Computed values

Q: What does r2SCAN meta-GGA give for Si: silicon with 2 Al and 1 P added, and 4 Si removed, in charge state −2, structure 3bbe54?
A: The energy referenced to the starting point is -0.30 eV.

Q: What does PBEsol give for HfO2: the (−111) surface of monoclinic HfO2 with 2 F, 2 N, 1 O and 1 H added, structure 0f2a58?
A: The energy referenced to the starting point is -8.37 eV.

Task: estimate the r2SCAN meta-GGA result for SiC: 4H-SiC with 2 C, 1 F and 1 N added, in charge state +1, structure a51269.
Answer: energy referenced to the starting point -5.88 eV

Q: What does PBEsol give for GaN: GaN with 2 Ga and 1 Mg added, in charge state +2, structure 30cc0e?
A: The energy referenced to the starting point is -0.78 eV.